First-principles data

Compound & Space group & Case & Theory & Remark & Result \\
\hline
ZrAl & Cmcm, no. 63 & zirconium vacancy (V$_{Zr}$) & PBEsol + dilute-defect thermodynamics & the same calculation in r2SCAN missed its lab check on diffusion in compounds & effective formation energy at 300 °C in the stoichiometric crystal 2.97 eV; effective formation energy at 300 °C with 0.2 at.% excess Al 2.39 eV; effective formation energy at 300 °C with 0.2 at.% excess Zr 3.55 eV \\
Al4Ca & I4/mmm & Al vacancy, site of multiplicity 4 and symmetry -4m2 & RPBE + dilute-defect thermodynamics & the same calculation in r2SCAN missed its lab check on diffusion in compounds & effective formation energy at 300 °C in the stoichiometric crystal 0.62 eV; effective formation energy at 300 °C with 0.2 at.% excess Al 0.74 eV; effective formation energy at 300 °C with 0.2 at.% excess Ca 0.07 eV \\
CoSi & P213 & interstitial Co, in an open site, not as a dumbbell, lowest such form found & r2SCAN + dilute-defect thermodynamics & not checked against measurements & effective formation energy at 300 °C in the stoichiometric crystal 4.47 eV; effective formation energy at 300 °C with 0.2 at.% excess Co 3.92 eV; effective formation energy at 300 °C with 0.2 at.% excess Si 5.57 eV \\